Simulation summary

Zn2Ti3O8 (space group C2/m) by r2SCANh, of the electrons alone, at long wavelengths => birefringence Δn 0.361, index of refraction (n) 2.185
Hf2ON2 (space group P1) by r2SCAN, of the electrons alone, at long wavelengths => birefringence Δn 0.047, index of refraction (n) 2.546
Bi2SnTe4 (space group R-3m) by r2SCAN, of the electrons alone, at long wavelengths => birefringence Δn 0.889, index of refraction (n) 5.531
La2CuSbS5 (space group Pnma) by r2SCAN, of the electrons alone, at long wavelengths => birefringence Δn 0.261, index of refraction (n) 3.269
MnSi3P5 (space group P1) by r2SCAN, of the electrons alone, at long wavelengths => birefringence Δn 0.259, index of refraction (n) 4.119
LuSc3O6 (space group Ia-3) by PBE0, of the electrons alone, at long wavelengths => birefringence Δn 0.000, index of refraction (n) 1.965
CsLiZrS3 (space group Cmcm) by HSEsol, of the electrons alone, at long wavelengths => birefringence Δn 0.453, index of refraction (n) 2.342
KHI2 (space group C2/m) by r2SCANh, of the electrons alone, at long wavelengths => birefringence Δn 0.468, index of refraction (n) 1.716